Computed values

At the SOGGA11 level, γ-MoNi$_3$ ((010) in-plane biaxial strain of -2.4%) shows a calculated band gap E$_g$ of 0.00 eV. According to r2SCAN, SiC$_2$N$_4$ (Pn$\bar{3}$m, #224) ((001) in-plane biaxial strain of +3%) has a volume of 20.6 Å^3/atom.